First-principles data

| Compound | Case | Theory | Remark | ¹⁷O quadrupole coupling constant (C_Q) [MHz] | Asymmetry ηQ of the quadrupole coupling tensor |
|---|---|---|---|---|---|
| non-crystalline InGaZnO4 formed by cooling at 270 kelvin per picosecond | O atom (bonded to 1 In and 2 Zn; to 1 In and 3 Zn without the defect; 3.55 Å from the defect) at an O vacancy holding two H (charge +2; as one H on metal and a hydroxyl; the missing O was bonded to 2 In, 1 Ga and 1 Zn; nearest metals Ga at 1.7 Å, Zn at 2.2 Å, In at 2.3 Å, In at 2.3 Å and In at 3.7 Å) | DFT-r2SCAN | such values missed their lab check; a learned potential made the glass | 4.38 | 0.81 |